## reaction Ru(cymene)(chd)* + O* → Ru(cymene)* + cyclo[CH(O)CH2CH2CHCHCH]* on Ru(0001), chd: 1,3-cyclohexadiene, cymene: p-cymene
harmonic transition-state theory on rev-vdW-DF2 results
remark: this method missed its lab check on barriers; the path may rise further; the barrier may be too low, as DFT didn't follow the whole path; only an estimate, as no saddle converged
log10 of the forward rate constant in s⁻¹ at 200 °C, per site at unit coverages: -16.9
log10 of the forward rate constant in s⁻¹ at 300 °C, per site at unit coverages: -11.3
log10 of the forward rate constant in s⁻¹ at 400 °C, per site at unit coverages: -7.4
log10 of the site-normalized backward rate constant in s⁻¹ at unit coverages, 300 °C: -24.7

## Al(CH3)2* + MoBr4* → Al(CH3)2Br* + MoBr3* on Mo(110)
harmonic transition-state theory on optB88-vdW//rev-vdW-DF2 results
remark: the same calculation in rev-vdW-DF2 missed its lab check on barriers; only an estimate, as no saddle converged; a reactant or product has no intact minimum
log10 of the forward rate constant in s⁻¹ at 200 °C, per site at unit coverages: 3.6
log10 of the forward rate constant in s⁻¹ at 300 °C, per site at unit coverages: 5.1
log10 of the forward rate constant in s⁻¹ at 400 °C, per site at unit coverages: 6.1